Crystal	Case	Method	pre-kick average length of its Rh-Rh surface bonds [Å]	net Bader charge of the kicked rhodium atom prior to recoil [e]	Mean Bader charge on the bonded Rh neighbors before the kick [e]
adsorbate-free Rh(111)	recoil ejection of Rh from the surface, Rh given momentum along the outward surface normal, 9 Rh-Rh bonds to the rest of the surface, no atom above it, 0.75 nm² cell, 0 K	DFT (r2SCAN)	2.67	-0.04	-0.01